Computed values

| Crystal | Space group | Case | Functional | Result |
|---|---|---|---|---|
| BaZr6O13 | P-1 | - | r2SCANh | heat of formation -3.65 eV/atom |
| GaSn2Bi | R3m | - | r2SCAN+rVV10 | net spin moment 0.00 Bohr magnetons per atom |
| HfTa2P | I-4 | - | DFT-r2SCAN | mean atomic volume 17.1 Å³/atom |
| Nb3Mo13(11-20) slab | R-3m | - | DFT-r2SCAN | specific surface energy 2.95 J/m² |
| CaY2Te4 | P2/m | - | DFT-HSE06 | lattice contribution to the a-axis thermal conductivity at 300 K (HSE06 + BTE) 3.27 W m-1 K-1; lattice thermal conductivity κb at 300 K from HSE06 BTE calculations 3.94 W m-1 K-1; lattice thermal conductivity along the c axis at 300 K (BTE, HSE06) 2.31 W m-1 K-1; thermal-conductivity-weighted median phonon mean free path at 300 K from HSE06 BTE calculations 23.3 nm; κL,avg (300 K, isotopically pure, BTE, HSE06) 3.10 W m-1 K-1; Γ_4ph/Γ_total of heat-carrying modes (300 K, BTE, HSE06) 7.3 % |
| AgMgGaSe3 | C222 | gap: own, wavelength: 1550, height: 310 | MPB, on r2SCAN+rVV10 | smallest distance between the centers of two waveguides for 1550 nm light 1474 nm |
| Ba2MgSn6 | P-3m1 | - | DFT-r2SCAN | rms electron velocity at the Fermi level 7.64 10⁵ m/s; ωp,a 5.14 eV; plasma frequency for light polarized along b 5.14 eV; ħω_p,c 2.55 eV |
| CaRhAs2(001) slab | Pnma | - | r2SCAN+rVV10 | specific surface energy 1.06 J/m² |
| CoHf2N2 | I4/mmm | - | DFT-r2SCAN | net spin moment 0.16 Bohr magnetons per atom |
| In5As3Se3 | Cm | - | DFT-HSE06 | calculated energy gap 1.12 eV |
| Zn3TeS2 | Cc | - | DFT-HSE06 | calculated energy gap 2.50 eV |
| LiPrSb | P4/nmm | - | r2SCAN, with independent particles | 193 nm k value of the film 1.95; refractive index n of the film at 193 nm 1.21; film thickness required to reach an optical density of 3 at 193 nm 57 nm |